DFT results

DFT-r2SCAN predicts that 9R Na has a calculated bandgap of 0.00 eV. In experiments on Na (phase not stated), the band gap is 0 eV (a metal, no gap). DFT-HSE06 gives Cs4Pa3Ge4O17 (No. 12) a calculated bandgap of 0.18 eV. DFT-HSE06 predicts that C13H15Cl2NO2 (No. 2) has a calculated bandgap of 2.61 eV. r2SCAN+U gives Sr2SmCu2GaO7 (No. 46) (remark: 4f levels left out) a calculated bandgap of 1.18 eV. r2SCAN+rVV10 gives Rb6BaCl8 (Fm-3m) a calculated bandgap of 5.68 eV. DFT-HSE06 gives Ba2HBr2F (No. 115) a calculated bandgap of 4.87 eV. DFT-HSE06 predicts that Ca2MgWN4 (Pmn21) has a calculated bandgap of 3.69 eV. r2SCAN+rVV10 gives Li4CuI5 (No. 160) a calculated bandgap of 2.35 eV. DFT-HSE06 predicts that Ac2CoFeO6 (No. 123) has a calculated bandgap of 2.80 eV. DFT-r2SCAN predicts that Y2MgAl2 (No. 65) has a calculated bandgap of 0.00 eV. DFT-r2SCAN gives NbFe2Ni9 (No. 123) a calculated bandgap of 0.00 eV. r2SCAN+U gives Cs2Ba2NpO6 (C2/m) a calculated bandgap of 3.05 eV. r2SCAN+rVV10 gives AgAuBr2 (C2/m) a calculated bandgap of 2.09 eV. DFT-HSE06 predicts that K2PtF8 (No. 12) has a calculated bandgap of 1.66 eV. r2SCAN+rVV10 gives Cs3KSe2 (P-4m2) a calculated bandgap of 1.96 eV. DFT-HSE06 predicts that SrCeTcN4 (No. 11) has a calculated bandgap of 1.77 eV. DFT-HSE06 predicts that ordered Sc2Se2.5S0.5 (No. 12) has a calculated bandgap of 0.41 eV. DFT-HSE06 gives Cs2CoBr4Cl2 (No. 71) a calculated bandgap of 0.00 eV. DFT-HSE06 predicts that Sr3Ce2ZrP6 (No. 12) has a calculated bandgap of 0.74 eV. DFT-HSE06 predicts that BaSe (No. 221) has a calculated bandgap of 2.05 eV. As measured, BaSe (NaCl structure, Fm-3m) has a band gap of 3.42 eV (2 K, indirect, X-Gamma). DFT-HSE06 gives LiMg2TcN4 (Pmn21) a calculated bandgap of 3.18 eV. DFT-HSE06 gives MnSc2CrO6 (No. 14) a calculated bandgap of 3.14 eV. DFT-HSE06 predicts that CuBSeS (No. 9) has a calculated bandgap of 2.37 eV. DFT-HSE06 predicts that CaZn3Ge2 (No. 12) has a calculated bandgap of 0.00 eV. DFT-HSE06 gives Ba4AsBr3 (No. 65) a calculated bandgap of 0.00 eV. DFT-r2SCAN predicts that Hf4AlGe (P4/mcc) has a calculated bandgap of 0.00 eV. DFT-HSE06 predicts that NaHgPS4 (No. 82) has a calculated bandgap of 3.32 eV. DFT-HSE06 predicts that C13H14N2 (No. 2) has a calculated bandgap of 3.88 eV. DFT-r2SCAN predicts that Mg2Co3P (No. 166) has a calculated bandgap of 0.00 eV. DFT-HSE06 gives K2LiGeCl5 (Cmc21) a calculated bandgap of 3.86 eV. DFT-HSE06 gives Ag4SF3 (No. 13) a calculated bandgap of 0.00 eV. DFT-HSE06 gives Cs2AuCl5 (I4mm) a calculated bandgap of 1.71 eV.